Zr3SnTe8 (P63mc), neutral Ar interstitial, 24-atom cell
functional: r2SCAN
DOS near E_F (about ±0.4 eV): 0.366 states/eV per atom

Ga5NAs4 (Imm2, No. 44), (100) slab, 3.8 Å film
functional: HSE06
valence band maximum below the vacuum level: 6.0 eV

Mg3Pd12Ag (P4/mmm), neutral Mg vacancy (site 1 of 2), 32-atom cell, from the pure elements
functional: r2SCAN+D3(BJ)-ATM
defect formation enthalpy ΔH_f: 3.3 eV

ZnN2H4Te (P21), neutral H vacancy (site 3 of 4), 32-atom cell
functional: PBEsol
remark: doubtful: differences from other cells or methods may come from unequal k-meshes, smearings or other settings
largest local magnetic moment (spin contribution): 0.235 μ_B

Ti3CuAl2 (P2/m, No. 10), (001) slab, 6.8 Å film
functional: vdW-DF3-opt2
remark: doubtful: it includes the strain energy of another functional's geometry
surface energy γ: 2.0 J/m^2

Y4CTe2 (C2/m, No. 12), (001) slab, 21.8 Å film
functional: HSE06
DOS near E_F (about ±0.2 eV): 0.396 states/eV per atom

Nb3Mo5 (Im-3m, No. 229), Sn incorporated on the Nb sublattice (Sn_Nb), 1 in 12
functional: r2SCAN+SOC
DOS near E_F (about ±0.4 eV): 0.644 states/eV per atom

BaIrGa2 (R-3m), (10-10) surface, 12.3 Å film
functional: r2SCAN
work function: 3.2 eV

HfTi2O (Cmmm, No. 65), (100) slab, 11.4 Å film
functional: r2SCAN
DOS near E_F (about ±0.2 eV): 0.764 states/eV per atom

TcCl3 (R-3m, No. 166), Fe incorporated on the Tc sublattice (Fe_Tc), 1 in 6
functional: rVV10
calculated width of the largest electronic gap close to E_F: 0.357 eV
calculated energy gap between occupied and unoccupied states: 0.357 eV

ordered ZnSe0.2Te0.8 (I-4m2, No. 119), Ga incorporated on the Zn sublattice (Ga_Zn) (site 2 of 3), 1 in 15
functional: HSE06
calculated width of the largest electronic gap close to E_F: 1.539 eV
calculated energy gap between occupied and unoccupied states: 0.000 eV

InGa2Al5N8 (Pmm2), neutral Ga-on-Al antisite (site 4 of 4), 32-atom cell, from the pure elements
functional: PBEsol
defect formation enthalpy ΔH_f: 2.4 eV